crystal  method  combined strain and steric hindrance energy [eV per dimer]
HO–Si(NH)–S–Si–SH dimer configuration under an applied strain of +0.5%  PBE  1.35